First-principles data

With DFT-r2SCAN, we obtain for Ag$_{2}$BeSiS$_{4}$ in I$\bar{4}$ (remark: signs depend on the cell's orientation) an e14 coefficient of 0.32 C/m2, an e15 coefficient of -0.01 C/m2, an e31 coefficient of 0.03 C/m2 and an e36 coefficient of 0.07 C/m2. With r²SCAN+rVV10 and r²SCAN, we obtain for Sn(PF$_{6}$)F in P1 (remark: signs depend on the cell's orientation) an e21 coefficient of -0.14 C/m2, an e22 coefficient of -0.02 C/m2, an e23 coefficient of 0.02 C/m2, an e24 coefficient of 0.06 C/m2, an e25 coefficient of -0.11 C/m2 and an e26 coefficient of 0.10 C/m2. With DFT-r2SCAN, we obtain for Cu$_{2}$CdSiTe$_{2}$S$_{2}$ in C2 (remark: signs depend on the cell's orientation) an e14 coefficient of 0.04 C/m2, an e16 coefficient of 0.12 C/m2, an e21 coefficient of 0.19 C/m2, an e22 coefficient of 0.12 C/m2, an e23 coefficient of -0.05 C/m2 and an e25 coefficient of -0.04 C/m2. With r²SCAN+U and HSE06, we obtain for MgV$_{2}$O$_{2}$F$_{6}$ in P1 (remark: signs depend on the cell's orientation) an e31 coefficient of 0.03 C/m2, an e32 coefficient of 0.08 C/m2, an e33 coefficient of 0.00 C/m2, an e34 coefficient of -0.02 C/m2, an e35 coefficient of 0.04 C/m2 and an e36 coefficient of -0.22 C/m2.